DFT results

r2SCAN+U run on Rb2CrF4 (Cmce) finished: D_calc = 3.93 g/cm^3, ΔE vs. competing phases = 53 meV/atom
DFT-r2SCAN run on Li4MnOCl4 (Cm, no. 8) finished: D_calc = 2.53 g/cm^3, ΔE vs. competing phases = 40 meV/atom, cohesive energy = 3.75 eV/atom
r2SCAN+rVV10 run on CdPbPo2 (P-421m) finished: D_calc = 8.70 g/cm^3, ΔE vs. competing phases = 75 meV/atom, cohesive energy = 2.57 eV/atom
r2SCAN+D4 run on GeICl (P3m1) finished: D_calc = 4.23 g/cm^3, ΔE vs. competing phases = 61 meV/atom
r2SCAN+U run on BaVO3 (Pm-3m) finished: D_calc = 6.42 g/cm^3, ΔE vs. competing phases = 88 meV/atom, total DOS at the Fermi energy = 0.30 per eV per atom
r2SCAN+rVV10 run on CsAg3O2 (P-3m1, no. 164) finished: D_calc = 5.80 g/cm^3, cohesive energy = 3.11 eV/atom
DFT-r2SCAN run on CuVO2 (C2/m) finished: D_calc = 5.55 g/cm^3, ΔE vs. competing phases = 119 meV/atom, cohesive energy = 5.42 eV/atom
DFT-r2SCAN run on LuW5B4 (Pmmm, no. 47) finished: D_calc = 15.69 g/cm^3, ΔE vs. competing phases = 11 meV/atom, cohesive energy = 7.28 eV/atom, total DOS at the Fermi energy = 0.24 per eV per atom